DFT results

Task: estimate the r2SCAN+rVV10 result for Ag2TeBr6 in No. 148.
Answer: formation energy per atom -0.41 eV atom⁻¹

Q: What does r2SCAN give for NaTlCl4 in No. 125?
A: The formation energy per atom is -1.21 eV atom⁻¹.

Q: What does r2SCAN+D4 give for CuScCl4 in No. 13?
A: The formation energy per atom is -1.82 eV atom⁻¹.

Task: estimate the r2SCAN result for YPSe in No. 129.
Answer: formation energy per atom -1.57 eV atom⁻¹

Q: What does r2SCAN give for LaRh6Ge4 in P-6m2?
A: The formation energy per atom is -0.79 eV atom⁻¹.

Q: What does PBEsol give for Na5AgTe3 in No. 44?
A: The formation energy per atom is -0.73 eV atom⁻¹.

Q: What does r2SCAN+rVV10 give for TlTe2 in No. 123?
A: The formation energy per atom is -0.11 eV atom⁻¹.

Q: What does r2SCAN give for LiN in No. 47?
A: The formation energy per atom is -0.39 eV atom⁻¹.